Simulation summary

Q: What does LAK on r2SCAN geometries give for a Zn atom (bonded to 4 O; to 5 O without the defect; 2.53 Å from the defect) at an O vacancy (charge 0; the missing O was bonded to 2 In, 1 Ga and 1 Zn; nearest metals In at 1.8 Å, In at 1.9 Å, Ga at 2.2 Å, Zn at 2.5 Å and Ga at 3.6 Å) in amorphous In-Ga-Zn oxide (In:Ga:Zn = 1:3:2) (remark: such values missed their lab check; a learned potential made the glass)?
A: The quadrupole coupling C_Q of ⁶⁷Zn is 18.1 MHz.

Task: estimate the ωB97M-V//r2SCAN+rVV10 result for the reaction Zn* + 2 F* + Hacac(g) → Zn vacancy + ZnF(acac)(g) + HF(g) at a top Zn atom (originally bonded to 4 F and 1 O) on fluorinated wurtzite ZnO(10-10) with 11.9 F/nm² (1.34 nm² surface cell) (remark: r2SCAN+rVV10 missed its lab check on which materials etch; the surface is metastable, as it has a lower form).
Answer: overall reaction energy per atom removed 2.09 eV

Q: What does rev-vdW-DF2//r2SCAN+rVV10 give for the reaction H* + H* → H2(g) (recombinative desorption) at neighbouring atoms of two dimers in one row (Si-H and Si-H) on otherwise adsorbate-free Si0.5Ge0.5(001) 2×1 surface, epitaxially strained to Si (−2.0%) (2.36 nm² surface cell) (remark: not checked against measurements; includes a rearrangement after desorption; one random arrangement of the alloy)?
A: The desorption energy of the gaseous product is -0.02 eV.

Q: What does optB86b-vdW give for a parallel bilayer of Bi2Se3 on InSe in AbbA BcAbC stacking (stacking sequence read from the bottom up, capital letters denote anions, lattice-matched by strain) (remark: not checked against measurements)?
A: The electrostatic potential step (vacuum above minus below) is -16.1 mV, the interlayer shear mode of rigid layers is 12.1 cm-1 and the interlayer breathing mode of rigid layers is 21.5 cm-1.

Task: estimate the CCSD(T)//ωB97X-D3(BJ) result for the WO2 + S channel of gas-phase WO2S dissociation (remark: not checked against measurements).
Answer: bond dissociation energy at 0 K 4.40 eV

Q: What does rev-vdW-DF2//r2SCAN+rVV10 give for the reaction N-H* + HfCp(NMe2)3 → N-Hf(C5H5)(NMe2)2* + HNMe2 (HfCp(NMe2)3 = (cyclopentadienyl)tris(dimethylamido)hafnium) at a full inhibitor layer of benzenethiol (bound by PhSH + NH2* → C6H5S* + NH3; 3.4 per nm²) on amorphous Si3N4 film surface with NH2 and NH site densities of 4.3 and 4.3 nm⁻², respectively (1.16 nm² supercell) (remark: not checked against measurements; from a constrained structure, not a true saddle; its edge-sharing tetrahedra may be unusually reactive; one patch of a glass that a learned potential made; the slab has a lower form)?
A: The transition-state energy (relative to the separated reactants) is 6.64 eV, the activation barrier (from the adsorbed state) is 7.31 eV and the shift of the transition-state energy by the inhibitor (inhibited less uninhibited surface, each at its best site) is 6.94 eV.

Task: estimate the r2SCAN with HSE06 band edges result for N in an interstitial position in alpha-quartz SiO2 (P3221, No. 154) (Δμ_i = 0 for all elements, relative to the elemental phases) (remark: a lower state may be missing; not checked against measurements).
Answer: formation energy with Fermi level in mid gap 4.55 eV and most stable charge with Fermi level in mid gap 0.00 e

Q: What does HSE06 ΔSCF on r2SCAN geometries give for an O atom (of a hydroxyl; neighbours Zn at 1.96 Å (which has 3 O), In at 2.08 Å (6 O); H at 0.970 Å; 0.97 Å from the defect) at an O vacancy holding two H (charge +2; as one H on metal and a hydroxyl; the missing O was bonded to 3 In and 1 Zn; nearest metals In at 2.0 Å, Zn at 2.1 Å, In at 2.3 Å, In at 2.7 Å and Ga at 3.1 Å) in amorphous mixed oxide of indium, gallium and zinc in the atomic proportions 4:2:3 (remark: a learned potential made the glass; without the cell's charged background, about 0.2 eV higher per unit of positive charge)?
A: The core-level O 1s binding-energy shift (relative to its element's mean in the defect-free film) is 1.22 eV.